DFT results

BiSbSe3 (C2/m)
functional: PET-OMAD-S (machine-learned potential)
remark: doubtful: it relaxed to a cell whose proportions differ from the given one's by over 8%
lowest zone-center optical phonon frequency (negative if imaginary): -34.43 cm⁻¹

monoclinic InCuSSe (C2/m)
functional: PET-OMAD-S (machine-learned potential)
lowest zone-center optical phonon frequency (negative if imaginary): 14.87 cm⁻¹

CrCo4Ga3 (P4/mmm)
functional: LDA
lowest zone-center optical phonon frequency (negative if imaginary): 105.8 cm⁻¹

NbMnIn (P63/mmc)
functional: r2SCAN
lowest zone-center optical phonon frequency (negative if imaginary): 53.21 cm⁻¹

La4AsSe7 (P-4m2)
functional: PBEsol
lowest zone-center optical phonon frequency (negative if imaginary): 39.82 cm⁻¹

triclinic CuGaCl3Br (P1)
functional: r2SCAN
lowest zone-center optical phonon frequency (negative if imaginary): 49.34 cm⁻¹

tetragonal Au4Ge (I4/m)
functional: HSE06
lowest zone-center optical phonon frequency (negative if imaginary): 52.82 cm⁻¹

Zr2Ta2C3 (C2/m)
functional: MACE-MPA-0 (machine-learned potential)
lowest zone-center optical phonon frequency (negative if imaginary): 117.8 cm⁻¹